We ran r2SCAN on Co2 Fe2 Pt3 (Cmmm) and found that its μ_0M_s is 1.42 T and its P(E_F) is -38 %.